Computed values

crystal	system	theory	remark	result
amorphous-phase SrTiO₃	reaction Sr-O + HCl → Sr-Cl + H-O of one molecule with one Sr-O bond, at one 2.44 Å bond picked for a low product, with the attacked Sr bonded to 7 O, and the leaving O to 1 Ti and 3 Sr at angles of 100°, 105° and 111° to the bond, before the molecule comes	r2SCAN+rVV10	a learned potential made the glass	Bader charge of the attacked Sr 1.60 e; Bader charge of the leaving O -1.17 e
elementary reaction cyclo[CCHCHCHCHCH]_ads → cyclo[CCCHCHCHCH]_ads + H_ads over Si/Ti-terminated C54-type TiSi₂(131) (axis setting a < b < c)	-	rev-vdW-DF2	-	C-H distance in the transition state (breaking bond) 1.62 Å; magnitude of the transition state's imaginary frequency (rigid slab) 958 cm-1; net Bader charge on the adsorbate in the transition state -1.66 e; zero-point correction to the forward barrier -0.18 eV